First-principles data

Crystal	Symmetry	System	Theory	Remark	Result
hexagonal Co	P6_3/mmc	-	r²SCAN on rescaled PBEsol geometries	not checked against measurements	bulk ballistic conductance per unit area along [1-100] at 300 K 1.03 ×10¹⁵ S/m²
amorphous In-Ga-Zn-O (In:Ga:Zn = 3:2:1)	-	O atom (bonded to 2 In and 1 Ga at 1.82 to 2.12 Å) (the lower in coupling of 2 such), sample 1, generated by quenching, no defect introduced	LAK on r²SCAN geometries	such values missed their lab check; a learned potential made the glass	¹⁷O quadrupolar coupling constant C_Q 4.96 MHz
adsorbed Al(CH3)F2 on Al/Ni-terminated NiAl(110)	-	-	rev-vdW-DF2	-	shortest Al–Ni bond length between adsorbate and surface 2.37 Å; minimum Al-Al bond length between adsorbate and surface 2.89 Å; shortest F–Al bond length between adsorbate and surface 1.90 Å; r(Al–C) within the adsorbate 1.94 Å; r(C–H) within the adsorbate 1.10 Å; r(Al–F) within the adsorbate 1.83 Å
amorphous In-Ga-Zn-O (In:Ga:Zn = 2:1:1)	-	In atom (bonded to 5 O; to 6 O without the defect; 2.60 Å from the defect) at an O vacancy (charge +2; the missing O was bonded to 2 In, 1 Ga and 1 Zn; nearest metals Zn at 2.2 Å, Ga at 2.4 Å, In at 2.4 Å, In at 2.6 Å and Zn at 3.5 Å)	DFT (r2SCAN)	not checked against measurements; a learned potential made the glass; without the cell's charged background, about 0.2 eV higher per unit of positive charge; with the core hole its sign may differ	initial-state In 1s core-level binding energy shift relative to the In average in the defect-free film 0.17 eV; defect-induced initial-state shift in the In 1s binding energy of the same atom 0.37 eV
amorphous indium-gallium oxide (2:1 In:Ga)	-	Ga atom (bonded to 4 O; 3.48 Å from the defect) at an O vacancy (charge +2; the missing O was bonded to 1 In and 2 Ga; nearest metals Ga at 2.3 Å, Ga at 2.4 Å, In at 2.4 Å, Ga at 3.1 Å and Ga at 3.1 Å)	HSE06 on r²SCAN geometries	such values missed their lab check; a learned potential made the glass; the structure isn't a minimum in HSE06; includes a lasting rearrangement of the glass	C_Q(⁷¹Ga) 19.3 MHz
α-cristobalite SiO2(101) surface with 4.9 single silanol groups per nm²	-	O atom (in C5MoO5; bonded to C; accepting an H bond from O; one of 4 alike) of the adsorbed product of the step Mo(CO)6 → Mo(CO)5* + CO, adsorbed at a surface density of 0.61 × 10¹⁴ per cm²	r²SCAN on r²SCAN+rVV10 geometries	the product may have lower forms	ground-state Bader charge of O -1.18 e; Bader charge on O in the core-hole state, including the charge of the hole -0.71 e; change in adsorbate Bader electron population from the ground state to the core-hole state (overestimates electron transfer) 0.07; spread of the O 1s initial-state shifts across like atoms (highest minus lowest) 0.11 eV
AlN:Hf with compensating cation vacancies, layered hexagonal with the layers fixed flat, cation-site fractions 12.5% Hf and 4.17% vacant	-	fully relaxed, single Al40Hf6N48 SQS	HSE06 on r²SCAN+rVV10 geometries	not checked against measurements	VBM relative to wurtzite, aligned at the anions 0.37 eV; ΔE_c relative to wurtzite (anion-aligned) 0.03 eV
bixbyite In2O3	-	complex of a fluorine interstitial defect and a germanium dopant on an indium site, charge +1, spin 1/2, on the In site with 6 O at a mean 2.18 Å, about C1 symmetry, nucleus: Ge with 6 O at 1.86 to 2.00 Å, part of the defect, 1.89 Å from the atom with the most spin	PBEsol on HSE06 geometries	a lower, rearranged state exists; the isotropic part lacks core polarization	a_iso(⁷³Ge) 13.0 MHz; ⁷³Ge axial hyperfine parameter b (defined by A∥ = a + 2b) 0.24 MHz